Simulation summary

| Crystal | System | Method | Remark | Result |
|---|---|---|---|---|
| the gas-phase dissociation Hf(vinyl)(OMe)3⁺ → Hf(OMe)3⁺ + C2H3 | - | ωB97M-V//ωB97X-D3(BJ) | not checked against measurements | dissociation energy at 0 K 1.51 eV |
| ionizing electron–Y(SH)2 collision in the gas phase that yields the Y(SH) cation, a neutral SH fragment and 2 free electrons | - | B2GP-PLYP-D3(BJ)//ωB97X-D3(BJ) | not checked against measurements | thermochemical threshold energy at 0 K 9.96 eV |
| wurtzite GaN containing 8.33 at.% lutetium relative to total cations | -3% biaxially strained (0001) film, disorder represented by a single Ga44Lu4N48 SQS, concerted polarization flip through the flat-layered hexagonal structure | DFT-PBEsol | not checked against measurements | switching barrier 601.4 meV per formula unit; energy of the reversed state relative to the start, with the dopants left in place 0.0 meV per formula unit; spontaneous polarization (half the charge switched along c) 141.6 μC/cm² |
| reaction Ru(EtCp)(dmpd)(g) + 14 O2(g) → Ru(s) + 14 CO2(g) + 10 H2(g) | dmpd: 2,4-dimethylpentadienyl | RPBE//rev-vdW-DF2 | this method missed its lab check, putting depositions too far uphill | electronic reaction energy -53.98 eV; reaction free energy with each gas at 1 bar (200 °C) -60.31 eV; reaction free energy with each gas at 1 bar (300 °C) -61.33 eV; reaction free energy with each gas at 1 bar (400 °C) -62.38 eV |